* the aqueous cleavage of the Si-H bond of SiH3-H by OH⁻ with N(CH3)4⁺, 3 further explicit waters, etchant at 1 mol/L, its parts already together, associative path: ωB97M-V/C-PCM//B3LYP-D4 (remark: this method missed its lab check; rough, as its top isn't a saddle) Gibbs energy of activation at 25 °C taken as the largest increase from the reactants or any preceding minimum 48.4 kJ/mol, log10 of the pseudo-first-order Eyring rate constant per bond in s⁻¹ at 25 °C and 1 mol/L preassociated etchant 4.3
* SiH(CH3)3* → Si(CH3)3* + H* on Pt(111): harmonic transition-state theory on RPBE//rev-vdW-DF2 (remark: the path may rise further; it probably has a faster way to split; only an estimate, as no saddle converged) log₁₀(k_−1/s⁻¹), reverse step, per site with θ = 1 for each reacting adsorbate, T = 300 °C -4.2, log10 γ at 300 °C, γ = reaction probability per gas-surface collision -12.9
* amorphous indium silicon oxide (In:Si = 14:1 in atomic ratio) with interstitial hydrogen, charge state -1, H bonded to two In atoms (1.86 and 1.90 Å), closest O 2.31 Å away from H: r²SCAN (remark: a learned potential made the glass; this method's wavenumbers just missed their lab check) frequency of the highest harmonic H mode 1478 1/cm, Bader charge of H -0.43 e
* atomic I adsorbed on Al-terminated D023-ZrAl3(110): RPBE//rev-vdW-DF2 (remark: the same calculation in rev-vdW-DF2 missed its lab check on binding energies) Gibbs free energy change on adsorption (harmonic) at 200 °C and 10 Pa -1.70 eV, Gibbs free energy change on adsorption (harmonic) at 300 °C and 10 Pa -1.50 eV, Gibbs free energy change on adsorption (harmonic) at 400 °C and 10 Pa -1.30 eV